compound & space group & theory & remark & result \\
\hline
Ru$_{4}$Pt$_{3}$ & #166 & r2SCAN & - & volume per atom 14.3 A^3/atom \\
MgAlO(BO$_{3}$) & #62 & HSE06 & - & calculated E$_{gap}$ 6.46 eV \\
Ti$_{11}$IrO$_{24}$ & #3 & r2SCAN+U & - & shear elastic modulus 98 GPa; elastic modulus (E) 258 GPa \\
Ba3Nd2Ag2O5Te2 & Cmc21 & r2SCAN & 4f moments left out & net magnetization 0.00 Bohr magnetons per atom \\